First-principles data

| Crystal | Space group | System | Theory | Mean electron effective mass [electron masses] |
|---|---|---|---|---|
| monoclinic NaMg2AlSeS3 | No. 8 | (010) in-plane biaxial strain of -1% | mTASK | 0.48 |